Calculated properties

We ran HSE06+D3(BJ) on BiSbOS2 (space group P4/nmm) and found that its minimum optical phonon frequency ω_min at the Γ point (imaginary modes negative) is -174.0 cm-1. We ran PBEsol on PbRu2O6 (space group P-31m) and found that its minimum optical phonon frequency ω_min at the Γ point (imaginary modes negative) is 58.59 cm-1.